Computed values

Task: estimate the DFT-HSE06 result for an isolated sheet of Sn2PtS4Se2.
Answer: theoretical widest gap near the Fermi level 2.334 eV and theoretical gap between filled and empty levels 2.334 eV

Task: estimate the DFT-PBEsol result for GeSi3O8 (P2/m).
Answer: theoretical widest gap near the Fermi level 3.860 eV and theoretical gap between filled and empty levels 3.860 eV